According to r2SCAN with HSE06 band edges, a La atom occupying a Ba lattice site in BaIn2O4 [P2_1/m, no. 11] (growth conditions giving the lowest defect formation energy) (remark: further charges may be stable) has a midgap formation energy of -0.24 eV.
At the r2SCAN meta-GGA level, BPt2Y [P6_222, no. 180] shows a lowest volume plasmon energy E_p of 11.34 eV and a hyperbolic bandwidth of 0.00 eV.
At the r2SCAN + SOC level, conduction electrons in ordered Sc2Te2.5S0.5 [C2/m, no. 12] (remark: The undoped crystal's own electrons and holes change the coefficient by 10 μV/K or more up to 10²⁰ per cm³ at 300 K, up to 10²¹ at 600 K and up to 10²¹ at 900 K, and the second set's often at heavier doping and lower temperature too. Those values, of which some even have their sign reversed, hang on the overlap, and on giving electrons and holes the same relaxation time. r2SCAN can close a real gap) shows a (S²σ/τ)_max at room temperature of 1.8 ×10¹⁰ W/(m K² s).
According to r2SCAN+rVV10, BiSb [R3m] has a heat of formation of -0.01 eV/atom.